Calculated properties

Crystal, Space group, System, Theory, Exciton binding energy (lowest direct state) [eV], Optical reflectance for 589 nm light [%], Optical constant n at 589 nm
TiGeO4, P-421m, 2 + 2 superlattice, HSE06+BSE, 0.417, 16.56, 2.372